DFT results

formula  functional  remark  E(host) + E(free atom) − E(host + atom) at the lowest-energy site [eV]
one Si atom on isolated single-sheet h-BN with a divacancy defect  RPBE-D3(0) on r²SCAN+rVV10 geometries  barely checked against measurements  8.30